DFT results

- Co6Rh3NiRu4 [Pm]: SevenNet-l3i5 (machine-learned potential) formation energy from the elements 0.12 eV atom⁻¹
- ScCuHfSe4 [Imma]: DFT (PBEsol) mean atomic volume 22.4 Å^3/atom
- BeHgCdTe3 [I4mm], at 1 GPa: BLYP theoretical Eg 0.00 eV
- YLa3Mg2O8 [Amm2]: WC (remark: doubtful: it includes the strain energy of another functional's geometry) formation energy from the elements -3.39 eV atom⁻¹